r²SCAN + T-matrix and Boltzmann transport predicts that Cr on Ga's site in zinc-blende GaAs (F-43m) (neutral, 3 unpaired electrons, 1e20 defects/cm³) (remark: this method missed its lab check; leaves out scattering by the defect's spin or reorientation; rough, as its electronic state depends on the k-points) has a ⟨τ_ph-def⁻¹⟩ at 0.5 THz (IFC perturbation only) of 3.4 ns⁻¹, a ⟨τ_ph-def⁻¹⟩ at 1 THz (IFC perturbation only) of 530 ns⁻¹, a ⟨τ_ph-def⁻¹⟩ at 1.5 THz (IFC perturbation only) of 66 ns⁻¹, a ⟨τ_ph-def⁻¹⟩ at 2 THz (IFC perturbation only) of 45 ns⁻¹, a ⟨τ_ph-def⁻¹⟩ at 3 THz (IFC perturbation only) of 42 ns⁻¹ and a ⟨τ_ph-def⁻¹⟩ at 4 THz (IFC perturbation only) of 6.7 ns⁻¹.
PBEsol (partly with r²SCAN force constants) + T-matrix and Boltzmann transport gives an interstitial cobalt atom (Co_{i}) in 3C-carborundum (q = -1, defect density 1×10²⁰ cm⁻³, without phonon-carrier scattering) (remark: the same calculation in r2SCAN missed its lab check on dopants that give free carriers; the defect's scattering is probably a little low) a ⟨τ_ph-def⁻¹⟩ at 2 THz (IFC perturbation only) of 0.089 ns⁻¹, a ⟨τ_ph-def⁻¹⟩ at 3 THz (IFC perturbation only) of 0.50 ns⁻¹, a ⟨τ_ph-def⁻¹⟩ at 4 THz (IFC perturbation only) of 1.7 ns⁻¹, a ⟨τ_ph-def⁻¹⟩ at 6 THz (IFC perturbation only) of 10 ns⁻¹, a ⟨τ_ph-def⁻¹⟩ at 8 THz (IFC perturbation only) of 47 ns⁻¹ and a ⟨τ_ph-def⁻¹⟩ at 12 THz (IFC perturbation only) of 39 ns⁻¹.
r²SCAN + T-matrix and Boltzmann transport predicts that a selenium atom occupying an oxygen lattice site (SeO) in β-gallium sesquioxide (#12) (threefold-coordinated O site with two octahedral Ga neighbors, charge state +2, Se relaxed off-site, no free-carrier scattering, 1×10²⁰ defects/cm³) (remark: this method missed its lab check on dopants that give free carriers; the defect's scattering is probably a little low) has a ⟨τ_ph-def⁻¹⟩ at 1.5 THz (IFC perturbation only) of 10 ns⁻¹, a ⟨τ_ph-def⁻¹⟩ at 2 THz (IFC perturbation only) of 43 ns⁻¹, a ⟨τ_ph-def⁻¹⟩ at 3 THz (IFC perturbation only) of 100 ns⁻¹, a ⟨τ_ph-def⁻¹⟩ at 4 THz (IFC perturbation only) of 120 ns⁻¹ and a ⟨τ_ph-def⁻¹⟩ at 6 THz (IFC perturbation only) of 140 ns⁻¹.
PBEsol (partly with r²SCAN force constants) + T-matrix and Boltzmann transport predicts that an interstitial fluorine atom (F_{i}) in cubic aluminium arsenide (q = -1, defect density 1×10²⁰ cm⁻³, without phonon-carrier scattering) (remark: the same calculation in r2SCAN missed its lab check on dopants that give free carriers; the defect's scattering is probably a little low) has a ⟨τ_ph-def⁻¹⟩ at 0.5 THz (IFC perturbation only) of 0.025 ns⁻¹, a ⟨τ_ph-def⁻¹⟩ at 1 THz (IFC perturbation only) of 0.49 ns⁻¹, a ⟨τ_ph-def⁻¹⟩ at 1.5 THz (IFC perturbation only) of 5.0 ns⁻¹, a ⟨τ_ph-def⁻¹⟩ at 2 THz (IFC perturbation only) of 45 ns⁻¹, a ⟨τ_ph-def⁻¹⟩ at 3 THz (IFC perturbation only) of 62 ns⁻¹ and a ⟨τ_ph-def⁻¹⟩ at 4 THz (IFC perturbation only) of 49 ns⁻¹.
PBEsol (partly with r²SCAN force constants) + T-matrix and Boltzmann transport predicts that a germanium atom occupying a zinc lattice site (GeZn) in zinc blende ZnSe (q = +2, defect density 1×10²⁰ cm⁻³, without phonon-carrier scattering) (remark: the same calculation in r2SCAN missed its lab check on dopants that give free carriers; the defect's scattering is probably a little low; the change in the bonds probably reaches beyond the atoms calculated) has a ⟨τ_ph-def⁻¹⟩ at 0.5 THz (IFC perturbation only) of 0.021 ns⁻¹, a ⟨τ_ph-def⁻¹⟩ at 1 THz (IFC perturbation only) of 0.38 ns⁻¹, a ⟨τ_ph-def⁻¹⟩ at 1.5 THz (IFC perturbation only) of 9.2 ns⁻¹, a ⟨τ_ph-def⁻¹⟩ at 2 THz (IFC perturbation only) of 60 ns⁻¹ and a ⟨τ_ph-def⁻¹⟩ at 3 THz (IFC perturbation only) of 33 ns⁻¹.
r²SCAN + T-matrix and Boltzmann transport gives an interstitial nickel atom (Ni_{i}) in 2H-aluminium nitride (1 × 10²⁰ cm⁻³ defects in the +1 charge state, 1 unpaired electron each, excluding scattering by free carriers) (remark: this method missed its lab check on dopants that give free carriers; the defect's scattering is probably a little low; leaves out scattering by the defect's spin or reorientation) a ⟨τ_ph-def⁻¹⟩ at 2 THz (IFC perturbation only) of 2.8 ns⁻¹, a ⟨τ_ph-def⁻¹⟩ at 3 THz (IFC perturbation only) of 23 ns⁻¹, a ⟨τ_ph-def⁻¹⟩ at 4 THz (IFC perturbation only) of 100 ns⁻¹, a ⟨τ_ph-def⁻¹⟩ at 6 THz (IFC perturbation only) of 120 ns⁻¹, a ⟨τ_ph-def⁻¹⟩ at 8 THz (IFC perturbation only) of 120 ns⁻¹ and a ⟨τ_ph-def⁻¹⟩ at 12 THz (IFC perturbation only) of 150 ns⁻¹.
r²SCAN + T-matrix and Boltzmann transport gives substitutional sulfur (SGe) in germanium-I (q = +2, defect density 1×10²⁰ cm⁻³, without phonon-carrier scattering) (remark: this method missed its lab check on dopants that give free carriers) a ⟨τ_ph-def⁻¹⟩ at 0.5 THz (IFC perturbation only) of 0.023 ns⁻¹, a ⟨τ_ph-def⁻¹⟩ at 1 THz (IFC perturbation only) of 0.38 ns⁻¹, a ⟨τ_ph-def⁻¹⟩ at 1.5 THz (IFC perturbation only) of 2.3 ns⁻¹, a ⟨τ_ph-def⁻¹⟩ at 2 THz (IFC perturbation only) of 16 ns⁻¹, a ⟨τ_ph-def⁻¹⟩ at 3 THz (IFC perturbation only) of 25 ns⁻¹ and a ⟨τ_ph-def⁻¹⟩ at 4 THz (IFC perturbation only) of 88 ns⁻¹.
PBEsol (partly with r²SCAN force constants) + T-matrix and Boltzmann transport predicts that a manganese atom occupying a gallium lattice site (MnGa) in IGZO (#160) (ordered structure, neutral charge state, 4 unpaired electrons, defect concentration 1×10²⁰ cm⁻³) (remark: the same calculation in r2SCAN missed its lab check; leaves out scattering by the defect's spin or reorientation; the real, disordered material conducts heat much less well) has a ⟨τ_ph-def⁻¹⟩ at 0.5 THz (IFC perturbation only) of 0.0032 ns⁻¹, a ⟨τ_ph-def⁻¹⟩ at 1 THz (IFC perturbation only) of 0.048 ns⁻¹, a ⟨τ_ph-def⁻¹⟩ at 1.5 THz (IFC perturbation only) of 0.28 ns⁻¹, a ⟨τ_ph-def⁻¹⟩ at 2 THz (IFC perturbation only) of 1.2 ns⁻¹, a ⟨τ_ph-def⁻¹⟩ at 3 THz (IFC perturbation only) of 18 ns⁻¹ and a ⟨τ_ph-def⁻¹⟩ at 4 THz (IFC perturbation only) of 13 ns⁻¹.